Calculated properties

## amorphous indium gallium zinc oxide with an atomic ratio of In:Ga:Zn = 4:2:3, O atom (bonded to 1 In, 1 Ga and 1 Zn; to 2 In, 1 Ga and 1 Zn without the defect; 2.70 Å from the defect) at an O vacancy holding one H (charge -1; as H on metal; the missing O was bonded to 2 In and 2 Zn; nearest metals In at 2.1 Å, Zn at 2.2 Å, Zn at 2.3 Å, In at 2.4 Å and In at 2.8 Å)
r²SCAN results
remark: such values missed their lab check; a learned potential made the glass; it may ionize in a larger cell; metals trap two of the electrons, and in HSE06 such forms are almost never as stable as charge +1
quadrupole coupling C_Q of ¹⁷O: 5.06 MHz
field-gradient asymmetry η: 0.23